First-principles data

crystal & space group & system & method & result \\
\hline
IrCu$_{2}$In$_{3}$ & C2/m & - & DFT (r2SCAN) & a 7.893 Å; length of lattice vector b 4.558 Å; lattice constant c 5.549 Å; theoretical density 11.04 g/cm3; average nearest-neighbour interatomic distance 2.750 Å; average bond length from Ir to its 8 closest atoms 2.796 Å \\
ordered ZnS$_{0.25}$Se$_{0.25}$Te$_{0.5}$ & #160 & - & DFT (r2SCAN) & a 4.125 Å; lattice constant c 80.67 Å \\
Zr4NiSi4 & C2/m & - & DFT (r2SCAN) & a 9.851 Å; length of lattice vector b 3.734 Å; lattice constant c 8.626 Å \\
MgNiP & P4/nmm & - & DFT (r2SCAN) & a 3.777 Å; lattice constant c 5.877 Å \\
MgTiZn & P4/nmm & Ca$_{\mathrm{Mg}}$ center, 1 in 8 & DFT (r2SCAN) & a 3.215 Å; lattice constant c 10.48 Å; avg. dopant–NN distance (13 neighbors) 3.174 Å; ΔV/V (per-atom volumes) 3.251 % \\
Ba$_{2}$V$_{3}$O$_{9}$ & P2$_{1}$ & Hf$_{\mathrm{V}}$ center (site 3 of 3), 1 in 6 & DFT (r2SCAN) & a 8.273 Å; length of lattice vector b 6.044 Å; lattice constant c 9.367 Å; mean dopant–nearest-neighbour distance 2.042 Å; ΔV/V (per-atom volumes) 2.262 % \\
FeCo2PtNi4 & P4mm & - & DFT-PBEsol & a 3.546 Å; lattice constant c 7.099 Å \\
wolframite-type InVO4 & P2/c & Re substituting for In, 1 in 4 & DFT (r2SCAN) & a 4.647 Å; length of lattice vector b 5.613 Å; lattice constant c 4.979 Å; avg. dopant–NN distance (6 neighbors) 1.981 Å; ΔV/V (per-atom volumes) -1.473 % \\
Sr3Al2SnO9 & P-3m1 & - & DFT (r2SCAN) & a 5.493 Å; lattice constant c 6.746 Å \\
Na3TeH & P63/mmc & S substituting for Te, 1 in 6 & DFT (r2SCAN) & a 6.578 Å; lattice constant c 5.443 Å; avg. dopant–NN distance (12 neighbors) 3.242 Å; ΔV/V (per-atom volumes) -3.279 % \\
TiSnNbS6 & Cm & Bi substituting for Sn, 16.7% Bi & r²SCAN+D3(BJ) & a 13.14 Å; length of lattice vector b 3.498 Å; lattice constant c 8.470 Å; avg. dopant–NN distance (6 neighbors) 2.691 Å; ΔV/V (per-atom volumes) 1.019 % \\
Ag2MnAlS4 & I-4 & - & DFT (r2SCAN) & a 5.646 Å; lattice constant c 10.80 Å \\
V6RuCo & Pm-3 & - & DFT (r2SCAN) & a 4.685 Å \\
Mg$_{2}$YPd & Cmcm & Pt$_{\mathrm{Pd}}$ center, 1 in 6 & DFT (r2SCAN) & a 4.182 Å; length of lattice vector b 10.16 Å; lattice constant c 8.256 Å; avg. dopant–NN distance (9 neighbors) 2.826 Å; ΔV/V (per-atom volumes) -0.179 % \\
Au$_{2}$Ag$_{8}$In & C2/m & - & DFT (r2SCAN) & a 14.90 Å; length of lattice vector b 4.138 Å; lattice constant c 6.540 Å; theoretical density 11.70 g/cm3; average nearest-neighbour interatomic distance 2.897 Å; β angle of the conventional unit cell 105.1 ° \\
Co$_{2}$AlSi$_{2}$ & P$\bar{3}$m1 & - & DFT (r2SCAN) & a 3.893 Å; lattice constant c 4.583 Å; theoretical density 5.548 g/cm3; average nearest-neighbour interatomic distance 2.271 Å; shortest interatomic distance 2.246 Å \\